crystal  case  method  remark  result
aqueous cleavage of the Si-H bond of SiH2(NH2)-H (a cluster model of hydrogen-rich nitride or polysilazane) by HF  microsolvated by 3 additional waters, etchant at 1 mol L⁻¹, second alternative to the lowest-energy path found, associative mechanism  DLPNO-CCSD(T)/CBS//B3LYP-D4 plus ωB97M-V/SMD solvation  this method missed its lab check  Gibbs energy barrier at 25 °C (largest rise from the reactants or any minimum reached first) 124.0 kJ/mol
Si-Si bond oxidation by H2O2 in water (silicon cluster model Si(OH)3-SiH(SiH3)2)  pathway other than the lowest located, oxidation via two or more elementary steps, 3 additional waters treated explicitly, 1 molar etchant  r2SCAN-D4/SMD//B3LYP-D4  this method missed its lab check  Gibbs energy barrier at 25 °C (largest rise from the reactants or any minimum reached first) 61.8 kJ/mol
Ge–Si bond cleavage in GeH2F-SiH3 (a cluster model of SiGe) by OH⁻ in aqueous solution  extra explicit waters: 3, etchant: 1 M, mechanism: associative  ωB97M-V/SMD//B3LYP-D4  this method missed its lab check; ωB97M-V's barriers for Ge and SiGe are far above those from measured etch rates  Gibbs energy barrier at 25 °C (largest rise from the reactants or any minimum reached first) 92.9 kJ/mol; log10 of the Eyring rate per bond in s⁻¹ (25 °C, 1 mol/L of etchant) -3.5; log10 of the second-order Eyring rate constant per bond in L mol⁻¹ s⁻¹ (25 °C, dilute limit) -1.8
the aqueous cleavage of the Al-N bond of AlCl2(H2O)-NHAl(OH)2(H2O) (a cluster model of AlN) by H2O2 (keeping its O-O bond)  3 further explicit waters, etchant at 1 mol/L, an alternative to the lowest path found, a path on which the metal first binds the new group  PBE0-D3(BJ)/SMD//B3LYP-D4  this method missed its lab check; the metal has fewer neighbors than in many solids, so may react far more easily than its film; the metal may hold too few waters; ωB97M-V's barriers on metals are below measured ones; forms with a further bridge, which can be much lower, were left out  Gibbs energy barrier at 25 °C (largest rise from the reactants or any minimum reached first) 81.2 kJ/mol